DFT results

Compound	Symmetry	System	Functional	Result	experimental value
rhombohedral antimony selenide	R-3m, rhombohedral	-	PET-OMat-S+D3(BJ) (machine-learned potential)	GH 19.87 GPa; VRH-averaged elastic modulus E 51.22 GPa; elastic stiffness constant C11 80.50 GPa; elastic stiffness constant C12 27.67 GPa; elastic stiffness constant C13 28.33 GPa; elastic stiffness constant C33 46.97 GPa	-
Au2 Ca1 Cd1	Fm-3m, cubic	lattice fixed to that of CaPd₂Cd	PET-OMat-S (machine-learned potential)	GH 24.69 GPa; VRH-averaged elastic modulus E 68.76 GPa; elastic stiffness constant C11 118.7 GPa; elastic stiffness constant C12 100.2 GPa; elastic stiffness constant C44 46.43 GPa; Poisson's ratio from the Hill-averaged bulk and shear moduli 0.392	-
ordered Cd₀.₂Zn₀.₈S	I-4m2, tetragonal	-	MACE-MPA-0 (machine-learned potential)	GH 27.17 GPa; VRH-averaged elastic modulus E 71.72 GPa; elastic stiffness constant C11 112.1 GPa; elastic stiffness constant C12 28.92 GPa; elastic stiffness constant C13 56.42 GPa; elastic stiffness constant C33 90.08 GPa	-
Hg2 Mg1 Se1 Te2	P3m1, trigonal	-	PET-MAD-S 1.6 (machine-learned potential)	GH 8.97 GPa; VRH-averaged elastic modulus E 25.03 GPa; elastic stiffness constant C11 58.67 GPa; elastic stiffness constant C12 30.49 GPa; elastic stiffness constant C13 28.93 GPa; elastic stiffness constant C33 62.67 GPa	-
MgBr2	R-3m	on the lattice of MgCl2	LDA	GH 31.84 GPa; VRH-averaged elastic modulus E 83.38 GPa; elastic stiffness constant C11 111.2 GPa; elastic stiffness constant C12 50.56 GPa; elastic stiffness constant C13 52.89 GPa	-
Sb1 Sc1 Se2 Te1	R3m, rhombohedral	-	r2SCAN+D3(BJ)	GH 25.12 GPa; VRH-averaged elastic modulus E 62.04 GPa; elastic stiffness constant C11 91.67 GPa; elastic stiffness constant C12 24.93 GPa; elastic stiffness constant C13 18.39 GPa	-
Pd2 Sc1 Si2 Ta1	R3m, rhombohedral	-	PET-OMat-S (machine-learned potential)	GH 48.42 GPa; VRH-averaged elastic modulus E 130.3 GPa; elastic stiffness constant C11 218.2 GPa; elastic stiffness constant C12 109.5 GPa; elastic stiffness constant C13 95.52 GPa; elastic stiffness constant C33 224.0 GPa	-
Ni2 Pd1 Ru2 Si10	R3m, rhombohedral	-	PET-OMat-S (machine-learned potential)	GH 25.46 GPa; VRH-averaged elastic modulus E 72.16 GPa; elastic stiffness constant C11 176.3 GPa; elastic stiffness constant C12 121.7 GPa; elastic stiffness constant C13 133.0 GPa; elastic stiffness constant C33 175.6 GPa	-
galena (lead sulfide)	Fm-3m, cubic	-	r2SCAN+rVV10	GH 34.07 GPa; VRH-averaged elastic modulus E 86.64 GPa; elastic stiffness constant C11 155.6 GPa; elastic stiffness constant C12 17.07 GPa; elastic stiffness constant C44 20.28 GPa	shear modulus 32.6 GPa (galena), Young's modulus 70.2 GPa (300 K, ultrasonic pulse-echo), C11 126.1 GPa (rock salt, 300 K), C12 29.8 GPa (300 K), C44 25 GPa (single crystal)
Ta2Al3	P4/m	on the lattice of Ta2Ga3	PET-OMat-S (machine-learned potential)	GH 76.64 GPa; VRH-averaged elastic modulus E 194.6 GPa; elastic stiffness constant C11 238.0 GPa; elastic stiffness constant C12 88.94 GPa; elastic stiffness constant C13 102.6 GPa; elastic stiffness constant C33 203.1 GPa	-
Hf1 N6 W5	C2/m, monoclinic	-	PET-OMat-S (machine-learned potential)	GH 114.8 GPa; VRH-averaged elastic modulus E 298.2 GPa; Poisson's ratio from the Hill-averaged bulk and shear moduli 0.299; longitudinal acoustic velocity (polycrystalline average) 5.216 km s⁻¹; vt (polycrystal) 2.792 km s⁻¹; Debye temperature from elastic constants 416.1 K	-
Co4 Ge1 Pt1	P-6m2, hexagonal	-	MACE-MPA-0 (machine-learned potential)	GH 50.04 GPa; VRH-averaged elastic modulus E 139.0 GPa; elastic stiffness constant C11 317.3 GPa; elastic stiffness constant C12 210.6 GPa; elastic stiffness constant C13 115.7 GPa; elastic stiffness constant C33 367.5 GPa	-
Ga2TeS	R-3m	-	PET-MAD-S 1.6 (machine-learned potential)	GH 22.27 GPa; VRH-averaged elastic modulus E 59.24 GPa; elastic stiffness constant C11 89.57 GPa; elastic stiffness constant C12 45.57 GPa; elastic stiffness constant C13 39.81 GPa; elastic stiffness constant C33 93.21 GPa	-
Al3 Ga4 N7	R3m, rhombohedral	-	PET-OMat-S (machine-learned potential)	GH 114.1 GPa; VRH-averaged elastic modulus E 281.8 GPa; elastic stiffness constant C11 359.4 GPa; elastic stiffness constant C12 102.2 GPa; elastic stiffness constant C13 70.64 GPa; elastic stiffness constant C33 390.7 GPa	-
Al1 Ga1 O6 Sc2	R3, rhombohedral	-	MACE-MPA-0 (machine-learned potential)	GH 86.39 GPa; VRH-averaged elastic modulus E 223.9 GPa; elastic stiffness constant C11 327.1 GPa; elastic stiffness constant C12 142.4 GPa; elastic stiffness constant C13 110.5 GPa; elastic stiffness constant C33 278.1 GPa	-
CaCdF4	Cmmm	-	PBEsol	GH 20.59 GPa; VRH-averaged elastic modulus E 56.72 GPa	-